Zr2Ti3C5 (010) surface in Immm, d_slab = 8.9 Å / DFT-r2SCAN / work function φ: 4.11 eV
TiNiAl2, (001)-oriented slab, ca. 12 Å thick, in the ordered crystal's own setting, outermost Al sites occupied by Ge / DFT-PBEsol / work function φ: 4.75 eV
V4NiGa in Cmmm, (100) surface, 7.8 Å film / MVS / work function φ: 4.64 eV
MgSc4PdCu2 (11-20) surface in R-3m, d_slab = 9.3 Å / DFT-PBEsol / work function φ: 3.66 eV
La2NBi (100) surface in P4/nmm, d_slab = 11.9 Å / DFT-PBEsol / work function φ: 2.93 eV
HfCoSi (100) surface in I4/mmm, d_slab = 7.4 Å / DFT-r2SCAN / work function φ: 4.24 eV
Rb2WBr6 in Fm-3m, (111) surface, 11.9 Å film / DFT-PBEsol / work function φ: 4.16 eV
Sc4SbBi3 (110) surface in P2/c, d_slab = 10.6 Å / DFT-PBEsol / work function φ: 4.28 eV
Ba4TeI4 (010) surface in C2/m, d_slab = 4.9 Å / WC / work function φ: 1.69 eV
NbVMn2, (110)-oriented slab, thickness ~10 Å, Re replacing the outermost Mn atoms / BEEF-vdW / work function φ: 5.04 eV
La3Pt3Ni (100) surface in Imm2, d_slab = 6.0 Å / DFT-PBEsol / work function φ: 3.53 eV
Nb3WMo2 in Cm, (010) surface, 4.8 Å film / DFT-HSE06 / work function φ: 3.66 eV
HfCoNiIn in F-43m, (110) surface, 6.6 Å film / DFT-PBEsol / work function φ: 4.37 eV
Ca2Bi3 in C2/m, (100) surface, 12.0 Å film / DFT-HSE06 / work function φ: 4.29 eV
LaYSbO2 in I4mm, (100) surface, 3.9 Å film / DFT-HSE06 / work function φ: 4.00 eV
Zn2ZrGe2 (001) surface in Cmcm, d_slab = 3.8 Å / DFT-PBEsol / work function φ: 4.41 eV